Simulation summary

r2SCAN+rVV10 predicts that a Cl atom (in Cl2Si; bonded to Si; one of 2 alike) of the adsorbed product of the step SiCl3* → SiCl2* + Cl* (earlier: Si2Cl6 dissociates at its bond to SiCl3; SiCl3 = trichlorosilyl) on bare (10-10) facet of hexagonal wurtzite ZnO (adsorbate coverage of 0.75 per nm²) (remark: the product may have lower forms) has a bond length Cl-Si of 2.06 Å and a height above the adsorbate-free surface's top heavy atom of 2.4 Å. r2SCAN+rVV10 predicts that a Cl atom (in Cl3Si; bonded to Si; one of 3 alike) of the adsorbed product of the step SiCl3* → SiCl2* + Cl* (earlier: Si2Cl6 dissociates at its bond to SiCl3; SiCl3 = trichlorosilyl) on clean (100) surface of germanium with p(2×2) ordering of buckled dimers (adsorbate coverage of 0.78 per nm²) (remark: the product may have lower forms) has a bond length Cl-Si of 2.07 Å and a height above the adsorbate-free surface's top heavy atom of 1.7 Å.